DFT results

formula & symmetry & case & functional & remark & result \\
\hline
HfSiO4 & I41/amd & B on Si's site next to Si on Hf's site & r2SCAN & the host may rearrange around B_Si–Si_Hf(+2) & E_bind (positive = bound) for B_{Si} (q = +1) + Si_{Hf} (q = +1) → (B_{Si}–Si_{Hf}) (q = +2) 0.93 eV \\
GaN & - & Si–S defect pair (SiGa–SN) & HSE06 & - & E_bind (positive = bound) for S_{N} (q = +1) + Si_{Ga} (q = +1) → (S_{N}–Si_{Ga}) (q = +2) -0.76 eV \\
alpha-quartz SiO2 & P3_221, trigonal & P–C defect pair (PSi–CSi) & HSE06 & - & E_bind (positive = bound) for C_{Si} (q = 0) + P_{Si} (q = +1) → (C_{Si}–P_{Si}) (q = +1) 0.39 eV \\
c-In2O3 & - & vacancy–Mg defect pair (VIn–MgIn) & HSE06 & Mg_In–v_In(+2) can rearrange into a lower defect; the host may rearrange around Mg_In–v_In(+2); the host may rearrange around Mg_In(+1); v_In(+2) can rearrange into a lower defect; the host may rearrange around v_In(+2) & E_bind (positive = bound) for Fermi level at the host's own trapped hole's level 0.77 eV \\
beta-Si3N4 & - & O–C defect pair (ON–CSi) & HSE06 & - & E_bind (positive = bound) for C_{Si} (q = 0) + O_{N} (q = +1) → (C_{Si}–O_{N}) (q = +1) 1.78 eV \\
4H-SiC & P63mc & interstitial C next to interstitial H & HSE06 & - & E_bind (positive = bound) for C_{i} (q = 0) + H_{i} (q = +1) → (C_{i}–H_{i}) (q = +1) 2.64 eV; E_bind (positive = bound) for C_{i} (q = +1) + H_{i} (q = -1) → (C_{i}–H_{i}) (q = 0) 3.26 eV; E_bind (positive = bound) for C_{i} (q = 0) + H_{i} (q = -1) → (C_{i}–H_{i}) (q = -1) 2.17 eV \\
zinc-blende ZnS & F-43m & interstitial H next to interstitial H & HSE06 & - & E_bind (positive = bound) for H_{i} (q = +1) + H_{i} (q = +1) → (H_{i}–H_{i}) (q = +2) -0.41 eV; E_bind (positive = bound) for H_{i} (q = -1) + H_{i} (q = +1) → (H_{i}–H_{i}) (q = 0) 2.63 eV \\
cubic BAs & F-43m & As on B's site next to As on B's site & HSE06 & - & E_bind (positive = bound) for Fermi energy at the valence band edge -1.60 eV; E_bind (positive = bound) for Fermi energy at mid-gap -0.11 eV; E_bind (positive = bound) for Fermi energy at the conduction band edge 0.57 eV; E_bind (positive = bound) for neutral defects 0.57 eV \\
monoclinic ZrO2 & - & F–La defect pair (F_{i}–La_{Zr}) & HSE06 & La_Zr–F_i(+1) can rearrange into a lower defect; the host may rearrange around La_Zr–F_i(+1); a lower state of La_Zr–F_i(+1) may be missing; F_i(+1) can rearrange into a lower defect; F_i can rearrange into a lower defect & E_bind (positive = bound) for La_{Zr} (q = 0) + F_{i} (q = +1) → (La_{Zr}–F_{i}) (q = +1) 2.39 eV \\
orthorhombic HfO2 & Pca2_1, orthorhombic & Mg–La defect pair (MgHf–LaHf) & r2SCAN & the host may rearrange around Mg_Hf(+1) & E_bind (positive = bound) for La_{Hf} (q = -1) + Mg_{Hf} (q = +1) → (La_{Hf}–Mg_{Hf}) (q = 0) 1.23 eV \\
alpha-Al2O3 & - & H–H defect pair (H_{i}–H_{i}) & r2SCAN & - & E_bind (positive = bound) for H_{i} (q = +1) + H_{i} (q = +1) → (H_{i}–H_{i}) (q = +2) 0.26 eV; E_bind (positive = bound) for H_{i} (q = -1) + H_{i} (q = +1) → (H_{i}–H_{i}) (q = 0) 3.13 eV; E_bind (positive = bound) for H_{i} (q = -1) + H_{i} (q = -1) → (H_{i}–H_{i}) (q = -2) -0.25 eV \\
beta-Ga2O3 & C2/m, monoclinic & O–Ti defect pair (O_{i}–Ti_{Ga}) & PBE0 & - & E_bind (positive = bound) for Ti_{Ga} (q = +1) + O_{i} (q = +1) → (Ti_{Ga}–O_{i}) (q = +2) -0.50 eV; E_bind (positive = bound) for Ti_{Ga} (q = +1) + O_{i} (q = 0) → (Ti_{Ga}–O_{i}) (q = +1) 0.24 eV; E_bind (positive = bound) for Ti_{Ga} (q = +1) + O_{i} (q = -2) → (Ti_{Ga}–O_{i}) (q = -1) 1.95 eV \\
Ge & - & Sn–Bi defect pair (SnGe–BiGe) & HSE06 & - & E_bind (positive = bound) for Fermi energy at the valence band edge -0.02 eV; E_bind (positive = bound) for Fermi energy at mid-gap -0.02 eV; E_bind (positive = bound) for Fermi energy at the conduction band edge -0.02 eV; E_bind (positive = bound) for neutral defects -0.02 eV \\
bromellite (BeO) & - & H–vacancy defect pair (H_{i}–V_{O}) & r2SCAN & - & E_bind (positive = bound) for V_{O} (q = +2) + H_{i} (q = +1) → (V_{O}–H_{i}) (q = +3) -1.14 eV; E_bind (positive = bound) for V_{O} (q = 0) + H_{i} (q = -1) → (V_{O}–H_{i}) (q = -1) 0.77 eV; E_bind (positive = bound) for V_{O} (q = -2) + H_{i} (q = -1) → (V_{O}–H_{i}) (q = -3) 0.78 eV \\
GaAs & - & Te–As defect pair (TeAs–AsGa) & HSE06 & - & E_bind (positive = bound) for As_{Ga} (q = 0) + Te_{As} (q = +1) → (As_{Ga}–Te_{As}) (q = +1) 0.48 eV; E_bind (positive = bound) for As_{Ga} (q = 0) + Te_{As} (q = +1) + e⁻ → (As_{Ga}–Te_{As}) (q = 0) 0.49 eV \\
hexagonal BN & - & vacancy–Mg defect pair (VN–MgB) & HSE06 & - & E_bind (positive = bound) for Fermi energy at the valence band edge 2.73 eV; E_bind (positive = bound) for Fermi energy at mid-gap 4.75 eV; E_bind (positive = bound) for Fermi energy at the conduction band edge 2.64 eV; E_bind (positive = bound) for neutral defects 6.25 eV \\